DFT results

Q: What does BSE on r2SCAN give for POF3 (space group #160)?
A: The X-ray linear dichroism (XLD) at the phosphorus K edge is 1.63 Mb and the BSE depth of the lowest-energy P K-edge XAS peak below the CBM is 3.7 eV.

Q: What does BSE on r2SCAN give for SiPF7 (space group #160)?
A: The X-ray linear dichroism (XLD) at the phosphorus K edge is 1.88 Mb and the BSE depth of the lowest-energy P K-edge XAS peak below the CBM is 7.0 eV.

Task: estimate the BSE on r2SCAN result for WP6F18 (space group #148).
Answer: X-ray linear dichroism (XLD) at the phosphorus K edge 0.05 Mb and BSE depth of the lowest-energy P K-edge XAS peak below the CBM 4.0 eV